We ran PBE on a neutral vacant germanium site (site 3 of 11) in Ge₁₁Si [P1] (Si-rich limit, 24-atom supercell) and found that its formation energy is 2.61 eV. When Nb2CoCuSn2 [P3m1] is calculated with PET-OMat-S (machine-learned potential), the E_form is -0.05 eV/atom.